| Crystal | Symmetry | Case | Method | Computed band gap [eV] |
|---|---|---|---|---|
| Ag₅Cu₂ | C2/m | (100) face, 4.7 Å film | HSE06 | 0.0 |
| LaYGeSe | R3m | (11-20) face, 8.4 Å film | MS1 | 0.0 |
| YSc₃Pt₄Ag₄ | Cm | - | HSE06 | 0.0 |
| Zr₂Pd₂AlSb | I-42d | (110) face, 4.4 Å film | PBEsol | 0.0 |